DFT results

| formula | case | functional | remark | net charge on Sn from ground-state IAO population analysis [e] |
|---|---|---|---|---|
| amorphous In₃GaZn₂O₈ capped with amorphous Al₂O₃ | added Sn atom (bonded to 6 O at 2.03 to 2.12 Å; 6.6 Å into the amorphous In3GaZn2O8 from the interface) at Sn on In's site with added H (charge +2; 7.1 Å into the amorphous In3GaZn2O8 from the interface) in a stack | HSE06 | one small model of the interface | 1.71 |